Calculated properties

| Formula | Space group | Theory | Remark | Energy of mixing from MgZnPtO4 and MgCdPtO4 in the Imma structure [meV/atom] |
|---|---|---|---|---|
| Mg2ZnCdPt2O8 | Imm2 | r2SCAN+D3(BJ)-ATM | doubtful: it includes the strain energy of another functional's geometry | 12.85 |